DFT results

orthorhombic PbLuCuS3 (Cmcm, No. 63) / r2SCAN+rVV10, under hydrostatic pressure / bulk modulus under hydrostatic pressure: 68 GPa